Simulation summary

* La2RhSn4 [Amm2, #38], (1 1 0)-oriented surface, 8.1 Å film: r2SCAN+SOC workfunction 3.56 eV